Computed values

crystal & symmetry & functional & result \\
\hline
IrRhY2 & P4/mmm, #123 & r2SCAN & yttrium 4d density of states at the Fermi energy per eV per yttrium atom 0.22; rhodium 4d density of states at the Fermi energy per eV per rhodium atom 0.56; iridium 5d density of states at the Fermi energy per eV per iridium atom 0.43 \\
Ga6In12Ag & R-3, #148 & r2SCAN & formation energy 0.06 eV per atom \\
GaZn2Sr4 & R-3m, #166 & r2SCAN & EFG V_zz (Zn) -0.22 ×10²¹ V/m²; EFG asymmetry (Zn) 0.00; magnitude of the Zn quadrupole coupling constant 0.664 MHz; highest nuclear quadrupole resonance frequency of zinc 0.199 MHz; EFG V_zz (Ga) 0.03 ×10²¹ V/m² \\
In5Rh2 & C2/m, #12 & r2SCAN & DOS at the Fermi level 0.28 per eV per atom \\
UY2K2S6 & C2/m, #12 & r2SCAN+rVV10 & d_NN(U–S) 2.71 Å; d_NN(Y–S) 2.74 Å; d_NN(K–S) 3.20 Å \\
CuInSeS & Cc & r2SCAN & m_e* 0.08 m_e \\
Ag2AsS2 & C2/m, #12 & r2SCAN & EFG V_zz (As) 14.7 ×10²¹ V/m²; EFG asymmetry (As) 0.66; magnitude of the As quadrupole coupling constant 111 MHz; highest nuclear quadrupole resonance frequency of arsenic 59.2 MHz \\
InCuCoSc & F-43m, #216 & r2SCAN & ε_2^inter(3 eV) 9.7; ε_2^inter(5 eV) 11 \\
Cu7Se2S2 & Cmmm, #65 & r2SCAN & copper 3d density of states at the Fermi energy per eV per copper atom 0.39; selenium 4p density of states at the Fermi energy per eV per selenium atom 0.92; sulfur 3p density of states at the Fermi energy per eV per sulfur atom 0.47 \\
TiRu5Si4 & P4/mmm & r2SCAN & formation energy -0.70 eV per atom \\
Co2Mn & P-3m1, #164 & r2SCAN & incompressibility 162 GPa \\
AgIrY2C & P4/mmm, #123 & r2SCAN & incompressibility 123 GPa \\